According to hybrid DFT (HSE06), Li on Ga's site next to P on N's site in wurtzite GaN (P63mc) (charge -1, spin 1/2, about C3v symmetry, nucleus: Ga with 4 N at 1.90 to 1.97 Å and 1 Li at 2.69 Å, 4.7 Å from the atom with the most spin, mean of 3 alike) has a CQ(⁶⁹Ga) of -11.2 MHz, an asymmetry parameter η of 0.16, a spin density integrated over the atom's Voronoi cell of 0.004 electrons, a site-projected net spin of p character (PAW sphere) of 0.003 electrons and an integrated d spin density inside the atomic PAW sphere of 0.002 electrons.
According to DD-PBE0 on HSE06 geometries, substitutional bromine on the oxygen site (Br_O) in β-Ga2O3 (C2/m) (charge +2, spin 1/2, on the O site with 3 Ga at a mean 1.91 Å, about C1 symmetry, nucleus: Ga with 4 O at 1.80 to 1.93 Å, 1.93 Å from the atom with the most spin) (remark: this charge is never the stable one) has a CQ(⁶⁹Ga) of 31.6 MHz and a spin density integrated over the atom's Voronoi cell of -0.007 electrons.